ordered W0.5Mo0.5S2, two-dimensional crystal, uniaxial Δa/a0 = +2% at fixed transverse dimensions, with a the shortest lattice vector by PBEsol => E(ε) − E(0) 4.755 meV per atom, 2D uniaxial stress σ (positive in tension) 2.730 N/m
ZrO2 in Pca21, under biaxial strain of -2% in the (001) plane by PBEsol => E(ε) − E(0) 12.94 meV per atom, average in-plane stress (tensile positive) -9.429 GPa
Fe2Pt3Ni3 in P4mm, +2% uniaxial strain along [001] by PBEsol (remark: doubtful) => E(ε) − E(0) 6.675 meV per atom, σ_uniaxial (tensile > 0) 1.308 GPa
4H-Ge, shear strain of +2.25% between the [1-100] and [0001] directions by GFN1-xTB (tight binding) => E(ε) − E(0) 1.056 meV per atom, σ_shear 0.620 GPa